{"formula": "Ru2IrNi", "sg": "P3m1", "xc": "DFT (PBE)", "basal-plane ρλ [10⁻¹⁶ Ω m²]": 5.808, "ρλ along the c-axis [10⁻¹⁶ Ω m²]": 6.764}
{"formula": "gamma-TiCu", "sg": "P4/nmm", "xc": "DFT (PBEsol)", "basal-plane ρλ [10⁻¹⁶ Ω m²]": 9.466, "ρλ along the c-axis [10⁻¹⁶ Ω m²]": 13.75}
{"formula": "TiWC", "sg": "P3m1", "xc": "DFT (PBE)", "basal-plane ρλ [10⁻¹⁶ Ω m²]": 51.73, "ρλ along the c-axis [10⁻¹⁶ Ω m²]": 38.23}
{"formula": "RuNi", "sg": "P-3m1", "xc": "DFT (PBE)", "basal-plane ρλ [10⁻¹⁶ Ω m²]": 5.792, "ρλ along the c-axis [10⁻¹⁶ Ω m²]": 5.067}